compound & space group & case & functional & remark & result \\
\hline
(110) Zr4AuAg surface & P4/mmm, No. 123 & 4.6-Å-thick slab & HSE & doubtful: it includes the strain energy of another functional's geometry & surface energy 1.8 J/m2 \\
Sc2As & P4/nmm, No. 129 & - & MACE-MPA-0 (machine-learned potential) & - & energy of formation -1.0 eV/atom \\
Mo2RhPt & P4/mmm, No. 123 & neutral Pt antisite on the Mo site (Pt_Mo), 32-site supercell, all Δμ = 0 relative to the elemental phases & HSE & doubtful: it includes the strain energy of another functional's geometry & defect formation energy 0.2 eV \\
SnGe2SiSe7S & P1 & - & GGA-PBEsol & - & energy of formation -0.3 eV/atom \\
VSn3S3Se5 & Pm, No. 6 & isolated sheet, 2-layer-thick film & rVV10 & - & net moment 0.1 μB/atom \\
(11-20) IrF3 surface & R-3c, No. 167 & 9.9-Å-thick slab & HSE & - & ionization energy 7.8 eV \\
CaSbF6 & R-3, No. 148 & - & r²SCAN & doubtful: the cells may differ in a second way, such as a distortion that only some of them made, so their differences needn't come from the stated change & density of states within about 0.2 eV of the Fermi level 0.574 states/eV per atom \\
(101) V5Cr4Zn surface & P4/mmm, No. 123 & 5.7-Å-thick slab & r²SCAN & - & density of states within about 0.2 eV of the Fermi level 1.119 states/eV per atom \\
Pd2Au5AgHg & Cm & - & r²SCAN & - & density of states within about 0.4 eV of the Fermi level 0.325 states/eV per atom; energy of mixing from Pd2Au5Ag2 and Pd2Au5Hg2 in the C2/m structure 2.257 meV/atom \\
Cs3IrO4 & I4/mmm & Pt substituting for Ir, 1 in 4 & GGA-PBEsol & doubtful & net spin moment of the cell 3 μB; largest spin moment on one atom 0.888 μB \\
Zr3S4Se2 & P-3m1, No. 164 & P substitutional on Se (P_Se), site fraction 1/14 & r2SCAN+rVV10 & - & substitution energy 2.4 eV \\
FeIn2S4 & I-42m, No. 121 & neutral S self-interstitial (S_i), 35-site supercell, all Δμ = 0 relative to the elemental phases & GGA-PBEsol & - & defect formation energy 1.3 eV \\